According to optB88-vdW//r2SCAN+rVV10, the reaction HfCl4 → HfCl3* + Cl* at a full inhibitor layer of diethyl disulfide (bound by Et2S2 → 2 C2H5S*; 2.7 per nm²), less one molecule per cell, on bare (111) face of copper (1.48 nm² cell) (remark: not checked against measurements; the inhibitors move aside, over an unknown barrier; the reference layer relaxed to a lower form) has an E_TS − E(separated reactants) of -1.19 eV, a transition-state energy relative to the adsorbed state of 0.58 eV, a change in transition-state energy due to the inhibitor (inhibited − uninhibited, most favorable site on each) of -0.48 eV and a ΔE, separated reactants → adsorbed products of -1.57 eV.
According to r2SCAN+rVV10, the reaction [C6H5N]H* + Mo(NtBu)2(NMe2)2 → [C6H5N]Mo(NtBu)2(NMe2)* + HNMe2 (Mo(NtBu)2(NMe2)2 = bis(tert-butylimido)bis(dimethylamido)molybdenum) at a full inhibitor layer of aniline (bound by aniline → C6H6N* + ½ H2; 2.7 per nm²), less one molecule per cell, on bare (110) face of tungsten (1.48 nm² cell) (remark: not checked against measurements) has an E_TS − E(separated reactants) of -0.41 eV, a transition-state energy relative to the adsorbed state of 0.84 eV, a ΔE, separated reactants → adsorbed products of -1.04 eV and a ΔE, separated reactants → separated products of -1.65 eV.